Calculated properties

- Na3LaO3 (P-31m): r2SCAN with the gap of HSE06, with independent particles largest principal refractive index in the long-wavelength limit 1.76, effective single-oscillator energy 8.6 eV
- Ga2AgLi2 (R-3m): r2SCAN r2SCAN resistivity of a square wire of width 8 nm at 300 K 23.1 μΩ cm
- CrSb2S4Br (C2/m): r2SCAN V/N 24.0 Å³ per atom
- Mg2Zn3TeS4 (I-4m2), temperature: 300: HSE06 lattice thermal conductivity along the most conductive direction at 300 K from the Boltzmann transport equation with HSE06 9.78 W m-1 K-1, isotopically pure mean κL at 300 K (HSE06, BTE) 8.05 W m-1 K-1, fraction of the scattering of heat-carrying phonons arising from four-phonon (4ph) processes in an HSE06 Boltzmann transport calculation at 300 K 12.7 %, thermal-conductivity-weighted median phonon mean free path at 300 K from HSE06 BTE calculations 58.9 nm, 300 K lattice thermal conductivity (LTC) along a from the Peierls–Boltzmann equation using HSE06 9.78 W m-1 K-1, HSE06 phonon thermal conductivity in the b direction at 300 K from Boltzmann transport theory 9.78 W m-1 K-1
- Sc2NaS3(0001) slab (P63/mmc): r2SCAN surface energy σ 0.64 J m-2
- OsPS (P21/c): r2SCAN formation energy -0.57 eV/atom
- güggenite (MgCu2O3): Boltzmann equation in r2SCAN+U off-diagonal share of the phonon thermal conductivity at 300 K in an r2SCAN+U BTE calculation 1.85 %, r2SCAN+U average phonon linewidth-to-frequency ratio at 300 K 1.5 %
- (C2H10N2)Br2 (C2/m): HSE06 calculated electronic band gap 5.90 eV
- PdTbSb2 (P4/nmm): r2SCAN G 31 GPa, Young's modulus 81 GPa
- ordered Ba0.2Sr0.8O (C2/m): r2SCANh V/N 17.9 Å³ per atom
- YMoN3 (C2/c): HSE06 magnetic moment per atom 0.00 μ_B/atom
- Ruddlesden–Popper Ti2Sr3O7 (I4/mmm), temperature: 300: Boltzmann equation in the hybrid HSE06 HSE06-BTE ⟨κl⟩ at 300 K 4.44 W m-1 K-1, phonon thermal conductivity κph in the direction where it is lowest, from the Boltzmann equation with HSE06 at 300 K 2.62 W m-1 K-1, ratio of largest to smallest principal lattice thermal conductivity at 300 K from the phonon Boltzmann equation at the HSE06 level 2.04, average phonon linewidth as a percentage of frequency at 300 K from a BTE calculation at the HSE06 level 4.46 %, relative weight of the Wigner coherence term in κ_lat at 300 K (BTE with the HSE06 hybrid functional) 18.84 %
- Ca3Zr2O7 (I4/mmm): r2SCAN V/N 14.1 Å³ per atom
- K2Te3 (Pnma): r2SCAN+rVV10 aa component of the lattice thermal conductivity tensor at 300 K (BTE with r2SCAN force constants) 0.56 W m-1 K-1, κph(300 K) parallel to b from the Peierls–Boltzmann equation at the r²SCAN level 0.53 W m-1 K-1, κL along c at 300 K (r2SCAN-BTE) 0.53 W m-1 K-1, phonon mean free path at 50% cumulative lattice thermal conductivity at 300 K (BTE, r2SCAN) 12.3 nm, average LTC at 300 K excluding isotope scattering, from r2SCAN Boltzmann transport calculations 0.54 W m-1 K-1, four-phonon scattering rate of heat-carrying phonons normalized to their total rate at 300 K (Boltzmann equation, r2SCAN functional) 11.0 %
- GaCu2Ba (R-3m): phonons alone in r2SCAN, at 300 K electron MFP at 300 K (r²SCAN, incl. SOC correction if any) 6.3 nm, phonon-limited electrical resistivity at 300 K (r2SCAN, including any spin-orbit correction) 22.14 μΩ cm
- InPt2Sb (P-6m2): r2SCAN+rVV10 hyperbolic bandwidth 0.00 eV, C* 3, CIELAB lightness 78.6, CIELAB a* 2, b* color value (+ yellow, − blue) 2, plasma energy (minimum over polarisation directions) 4.64 eV
- Zn3Ni2Zr (P6/mmm): r2SCAN+rVV10 hyperbolic bandwidth 0.00 eV, C* 4, CIELAB lightness 78, CIELAB a* -1, b* color value (+ yellow, − blue) 4, plasma energy (minimum over polarisation directions) 3.68 eV
- Ti2RaO5(010) slab (Pnma): r2SCAN surface energy σ 0.75 J m-2
- BiLi5S4 (P2/m): HSE06 calculated minimum direct energy gap 3.11 eV
- ZrBa6S8 (Fm-3m), temperature: 300, mass of: Ba, mass: 40.1: Boltzmann equation in r2SCAN, with Ba's mass set to 40.1 relative coherence contribution to the lattice thermal conductivity at 300 K (BTE, r2SCAN, one element's mass changed) 10.00 %, 4-phonon to total scattering rate ratio τ_4ph⁻¹/τ_tot⁻¹ for heat-carrying modes with one element's mass rescaled (phonon BTE, r2SCAN, 300 K) 8.0 %, phonon MFP at 50% κL accumulation at 300 K from the r2SCAN BTE with the atomic mass of one element modified 24.4 nm, BTE-calculated LTC along the a axis at 300 K using r2SCAN with one element assigned a different mass 3.47 W m-1 K-1, r2SCAN lattice thermal conductivity κ_lat in the b direction at 300 K from the Boltzmann transport equation with one element's mass altered 3.47 W m-1 K-1, κL along c at 300 K (r2SCAN BTE, mass of one atomic species changed) 3.47 W m-1 K-1
- InCuBaF7 (C2/c): r2SCAN+U V/N 14.2 Å³ per atom
- B2S2O9 (C2): HSE06 calculated minimum direct energy gap 9.37 eV
- In4Y3 (R-3): r2SCAN ρ 6.58 g/cm³, energy above the lowest-energy combination of other phases 37 meV/atom, cohesion energy 3.72 eV/atom, density of states at the Fermi level 0.67 per eV per atom
- SrAg2O2 (I41/amd): r2SCAN magnetic moment per atom 0.00 μ_B/atom